Calculated properties

indium rhenium oxide (In6ReO12) (R-3)
functional: r2SCAN
298 K rms displacement ⟨u_c²⟩^(1/2) of indium atoms: 0.073 angstrom
rms displacement of In perpendicular to c at 298 K: 0.083 angstrom
298 K rms displacement ⟨u_c²⟩^(1/2) of rhenium atoms: 0.058 angstrom
rms displacement of Re perpendicular to c at 298 K: 0.058 angstrom
298 K rms displacement ⟨u_c²⟩^(1/2) of oxygen atoms: 0.081 angstrom
rms displacement of O perpendicular to c at 298 K: 0.099 angstrom

intermetallic Ba2Ca3Bi4 (P21/c)
functional: r2SCAN + spin-orbit coupling
remark: The undoped crystal's own electrons and holes change the coefficient by 10 μV/K or more up to 10¹⁸ per cm³ at 300 K, up to 10¹⁹ at 600 K and up to 10²⁰ at 900 K, and the second set's often at heavier doping and lower temperature too. Those values hang on the gap, and on giving electrons and holes the same relaxation time. r2SCAN usually makes a gap too narrow. HSE06 gives these bands a gap of 0.31 eV
intrinsic Seebeck coefficient along the direction of highest electrical conductivity at 300 K: 147 μV K⁻¹
intrinsic Seebeck coefficient along the direction of highest electrical conductivity at 600 K: 275 μV K⁻¹
intrinsic Seebeck coefficient along the direction of highest electrical conductivity at 900 K: 205 μV K⁻¹
undoped Seebeck coefficient along the second-best conducting direction at 300 K: 408 μV K⁻¹
undoped Seebeck coefficient along the second-best conducting direction at 600 K: 144 μV K⁻¹
undoped Seebeck coefficient along the second-best conducting direction at 900 K: 107 μV K⁻¹